Calculations on interstitial K in B4C (space group Cm) with r2SCAN (remark: this charge state isn't settled; may be far off, from a poor partition) yield a Bader charge on K for defect charge state q = -1 of 0.60 e and a Bader charge on K for defect charge state q = -2 of 0.60 e.

Calculations on the product complex of the gas-phase abstraction MoH2(EtCp)2 + OH → MoH2(cyclo[C(CHCH3)CHCHCHCH])(EtCp) + H2O (total electron spin 1/2) with r2SCAN-D4//ωB97X-D3(BJ) (remark: not checked against measurements) yield a relative enthalpy ΔH at 298 K (isolated reactants taken as zero) of -155.2 kJ mol⁻¹.

Calculations on the Au interstitial in 4H-SiC (space group P6₃mc) (4H polytype, charge 0, spin 1/2, about C1 symmetry, nucleus: Si with 4 C at 1.85 to 1.91 Å and 1 Si at 2.45 Å, 2.45 Å from the atom with the most spin) with r2SCAN on HSE06 geometries (remark: this charge is never the stable one; the isotropic part lacks core polarization) yield an isotropic part of the ²⁹Si hyperfine tensor of -20.4 MHz and an axial component b of the ²⁹Si hyperfine tensor (A∥ = a + 2b) of 0.02 MHz.

With LDA, we obtain for polar orthorhombic (Pca21) ZrO2 with La on 6.25% of the cation sites and compensating vacancies on 1.56% of the O sites (clamped to the polar phase's (001) plane at 0% biaxial strain, in its own lowest orientation, one quasi-random Zr30La2O63 cell) (remark: not checked against measurements) a minimum pseudocubic lattice parameter of 5.041 Å, an intermediate pseudocubic lattice constant of 5.077 Å and a longest pseudocubic lattice constant of 5.239 Å.

Calculations on SiH₃SiHSiH₃/Si-terminated NbSi₂(101̄2) with an F precoverage of 16.3 nm⁻² (in-plane cell area 1.53 nm²) with optB88-vdW//rev-vdW-DF2 (remark: the same calculation in rev-vdW-DF2 missed its lab check on clean surfaces; the surface itself rearranges; the layer rearranges into a lower form than its reference; the layer has a lower arrangement that the search missed; may include a further rebuilding of the surface) yield a ΔE_form (ref. SiH₄(g) and H₂(g)) of -0.57 eV.

Calculations on FeAl (space group Pm3̄m) (pure shear stress on the (112) plane in the [1̄1̄1] direction) with r2SCAN (remark: a lower, probably false magnetic state was set aside; run without spin, though a magnetic state lies lower at the highest stress; past the first instability in r2SCAN) yield a τ_true at shear strain γ = 26.2% of 15.9 GPa, a τ_true at shear strain γ = 27.1% of 15.6 GPa and a τ_true at shear strain γ = 28% of 15.1 GPa.

Calculations on the CH₃OH* → CH₂OH* + H* step on Mo(110) with a PhCH3 precoverage of 1.1 nm⁻² (in-plane cell area 1.75 nm²) with rev-vdW-DF2 yield a TS C···H distance (bond cleavage) of 1.47 Å, an absolute value of the transition-state imaginary frequency, frozen slab of 1082 cm^-1, a transition-state net Bader charge of the adsorbate of -0.41 e and a zero-point energy contribution to the forward activation barrier of -0.17 eV.

Calculations on an F atom (in F4W; bonded to W; one of 2 alike) of the adsorbed product of the step WF5* → WF4* + F* (earlier: WF6 dissociates at its bond to F) on bare Co(0001) (coverage 1.19 per nm²) with RPBE ΔSCF on r2SCAN+rVV10 geometries (remark: its lab check passed, but had no case like this; the product may have lower forms) yield a F 1s BE (vs. EF, one-point calibration to experiment) of 684.61 eV.

With ωB97X-D3(BJ), we obtain for the gas-phase ligand-exchange reaction Ti(CH₃)Cl₃ + SiH₃N(CH₃)₂ → Ti(N(CH₃)₂)(CH₃)Cl₂ + SiH₃Cl an activation entropy ΔS‡ at 298 K and 1 bar for the singlet pathway from isolated reactants of -199.5 J/(mol K) and a ΔE_ZPE (singlet TS minus separated reactants) of 7.5 kJ mol⁻¹.

Calculations on an O atom (in Cl2HHfO; bonded to H and Hf, and to Hf of the surface) of the adsorbed product of the step O-HfCl3* + H2O → O-HfCl2(OH)* + HCl (earlier: HfCl4 binds at O-H and loses Cl as HCl) on hydroxylated monoclinic HfO2(001), with 7.6 bridging OH per nm² (coverage 0.95 per nm²) with r2SCAN+rVV10 (remark: the product may have lower forms) yield an O-H bond distance of 0.96 Å, an O-Hf bond distance of 2.04 Å, an O–Hf bond length to the surface of 2.19 Å and a Δz above the uppermost heavy atom of the adsorbate-free surface of 0.8 Å.

With r2SCAN+rVV10, we obtain for tetragonal HfO₂ in P42/nmc with La at 12.5% and Si at 6.25% of the cation sites and O vacancies at 3.12% of the O sites for charge neutrality (fully relaxed, single Hf₂₆La₄Si₂O₆₂ SQS) (remark: not checked against measurements; the tetragonal cell is distorted, and is tetragonal only on average) a minimum pseudocubic lattice parameter of 5.122 Å, an intermediate pseudocubic lattice constant of 5.169 Å and a longest pseudocubic lattice constant of 5.176 Å.

Calculations on the (EtCp)Ir(CHD)/O₂ thermal ALD process for Ir on Ir(211) (doses: 10 Pa for 2 s then 100 Pa for 10 s, with 5 s purges, chd: 1,3-cyclohexadiene) with a mean-field microkinetic model on r2SCAN+rVV10//rev-vdW-DF2 (worse than guessing on published processes) (remark: this model missed its lab check; every site acts as a step edge in the model; the precursor already loosens a ligand as it lands; the model has no sink for the precursor's carbon, so any that stays limits growth; crowding rests on a rough rule) yield a lower limit of the ALD temperature window (scanned from 50 to 400 °C) of 400 °C.

With PBEsol on HSE06 geometries, we obtain for Ag on Si's site in β-Si3N4 (space group P63/m) (charge +1, spin 2, about Cs symmetry, nucleus: N with 2 Si at 1.76 Å and 1 Ag at 2.03 Å, with the most spin) (remark: the ground state is unsure) a ¹⁴N isotropic hyperfine coupling constant of 10.9 MHz, an axial part b of the ¹⁴N hyperfine interaction (A∥ = a_iso + 2b) of 4.08 MHz, a ¹⁴N quadrupole coupling constant e²qQ/h of 0.78 MHz and an atomic spin population (Voronoi partitioning) of 0.749 electrons.

With PBE0-D3(BJ)//ωB97X-D3(BJ), we obtain for the gas-phase ion-pair formation e⁻ + W(O)Et4 → WEt4⁺ (rearranged) + O⁻ + e⁻ (remark: not checked against measurements) a thermochemical threshold at 0 K of 10.92 eV.

Calculations on the reaction CH2CH* → CH2C* + H* on Al/Ru-terminated RuAl(110) with harmonic transition-state theory on r2SCAN+rVV10//rev-vdW-DF2 (remark: the same calculation in rev-vdW-DF2 missed its lab check on barriers; the slab's lower magnetic state isn't used) yield a log₁₀ of the forward rate constant kf (s⁻¹) at 200 °C of 11.0, a log₁₀ of the forward rate constant kf (s⁻¹) at 300 °C of 11.4, a log₁₀ of the forward rate constant kf (s⁻¹) at 400 °C of 11.8 and a log10 of the reverse rate constant in s⁻¹ at 300 °C, per site at unit coverages of 5.5.

With rev-vdW-DF2 on r2SCAN+rVV10 geometries, we obtain for one CH4 molecule in amorphous phase of As₂Se₃ (at the minimum-energy site of one simulation cell, centre 2.97 Å from the closest atom of the guest-free glass, closest contact H···Se = 2.78 Å) (remark: not checked against measurements; a learned potential made the glass) a gas insertion energy E_ins (w.r.t. the free gas, negative for binding) of -0.10 eV.